crystal; space group; system; functional; result
(1 3 1)-oriented V20Si4C7P surface; Cmm2, #35; -; DFT (r2SCAN); surface energy per unit area 2.97 J/m2
MnTaO4; P-1, #2; -; DFT (r2SCAN); formation energy per atom -2.67 eV atom⁻¹
CaY3Ag4; P4/mmm, #123; neutral Ca vacancy, Ca-rich growth conditions; DFT (r2SCAN); formation energy E_f 2.13 eV
Gd3ScO6; Ia-3, #206; -; hybrid DFT (HSE06); calculated band gap 4.91 eV
In24MoAs7Te24; Cm, #8; -; hybrid DFT (HSE06); calculated minimum direct energy gap 0.60 eV
Sc2BiO; P4/nmm, #129; -; DFT (r2SCAN); formation energy per atom -2.00 eV atom⁻¹
BiInTe; Pnma; (100) surface, atoms: as cut; HSE06, as a correction to r²SCAN+rVV10; "HSE06 depth of the valence band maximum below the vacuum level 4.79 eV; electron affinity (EA) from the HSE06 hybrid functional 3.83 eV"
(1 1 0)-oriented V2IrB2 surface; Pnnm, #58; -; DFT (r2SCAN); surface energy per unit area 3.22 J/m2